crystal	system	method	result
gaseous SiFClBr	name: bromochlorofluorosilyl radical	ωB97X-D3(BJ)	spin population (Hirshfeld) of the chlorine atom 0.12; spin population (Hirshfeld) of the bromine atom 0.14
gaseous SiF2ClBr⁺	doublet, cation of: bromochlorodifluorosilane	ωB97X-D3(BJ)	spin population (Hirshfeld) of the chlorine atom 0.24; spin population (Hirshfeld) of the bromine atom 0.75
gaseous SiF2ClI⁺	doublet, cation of: chlorodifluoroiodosilane	ωB97X-D3(BJ)	spin population (Hirshfeld) of the chlorine atom 0.04; spin population (Hirshfeld) of the iodine atom 0.94
gaseous MoO2ClI⁻	doublet, anion of: chloroiododioxomolybdenum	ωB97X-D3(BJ)	spin population (Hirshfeld) of the chlorine atom 0.08; spin population (Hirshfeld) of the iodine atom 0.07
gaseous MoOCl(OtBu)⁺	doublet, cation of: (tert-butoxo)chlorooxomolybdenum	ωB97X-D3(BJ)	spin population (Hirshfeld) of the chlorine atom 0.03; Hirshfeld spin population on the tert-butoxide ligand 0.04